Calculated properties

HISS predicts that SnF4 (C2/c) (at 3 GPa) has a conduction-band effective mass of 0.53 m_0.